| Formula | Space group | Method | Result |
|---|---|---|---|
| CuMgLa | C2/m | r²SCAN | La 5d orbital occupancy per atom 2.7; lanthanum 5d band centre (filled states only, Fermi level at zero) -1.51 eV; La 4f orbital occupancy per atom 0.1; lanthanum 4f band centre (filled states only, Fermi level at zero) -1.34 eV; Cu 3d orbital occupancy per atom 9.7; copper 3d band centre (filled states only, Fermi level at zero) -3.28 eV |
| InCu₄Ge | F4̄3m | r²SCAN | average Bader volume of Cu 12.6 Å³; average Bader volume of In 17.0 Å³; average Bader volume of Ge 17.8 Å³ |
| IrFeSr₂O₆ | P2₁/c | r²SCAN+U | N(EF) including spin-orbit coupling 0.25 per eV per atom |
| CuZr₆Se₂ | P6̄2m | r²SCAN | Zr 4d PDOS at EF (states/eV/Zr atom) 0.57; Cu 3d PDOS at EF (states/eV/Cu atom) 0.22; Se 4p PDOS at EF (states/eV/Se atom) 0.039 |